First-principles data

r²SCAN predicts that RhPtBa2O6 (C2/m) has a heat of formation of -1.8 eV atom⁻¹.
r²SCAN gives BiMnS2Cl (Pnma) a heat of formation of -0.9 eV atom⁻¹.
r²SCAN gives GaCu2Pd5 (Pbam) a heat of formation of -0.3 eV atom⁻¹.
r2SCAN+U+rVV10 predicts that Rb2NiBr6 (Fm-3m) has a heat of formation of -1.0 eV atom⁻¹.
r²SCAN gives Zr2S (P6_3/mmc) a heat of formation of -1.2 eV atom⁻¹.
r2SCAN+rVV10 gives Tl2CdC2O6 (R-3m) a heat of formation of -1.4 eV atom⁻¹.
r²SCAN predicts that TlNa3O2 (Pnma) has a heat of formation of -1.2 eV atom⁻¹.
r2SCAN+U+rVV10 gives CeMnInCl6 (P-31c) a heat of formation of -1.9 eV atom⁻¹.
r2SCAN+U predicts that Tl2PbV3F12 (C2/m) has a heat of formation of -2.8 eV atom⁻¹.
r2SCAN+rVV10 predicts that BaK5I6 (C2/m) has a heat of formation of -1.6 eV atom⁻¹.
r²SCAN predicts that Zn2MgSr (Pnma) has a heat of formation of -0.2 eV atom⁻¹.
r2SCAN+rVV10 predicts that BiGaCa2P (P2_1/m) has a heat of formation of -0.9 eV atom⁻¹.
r2SCAN+U predicts that CoS2O8 (P1) has a heat of formation of -1.2 eV atom⁻¹.
r²SCAN gives Al5Ni6Ti (Immm) a heat of formation of -0.6 eV atom⁻¹.
r²SCAN predicts that IrAlSrO6 (P312) has a heat of formation of -1.9 eV atom⁻¹.
r2SCAN+rVV10 predicts that C16H12Cl4N2 (P2_1/c) has a heat of formation of 0.0 eV atom⁻¹.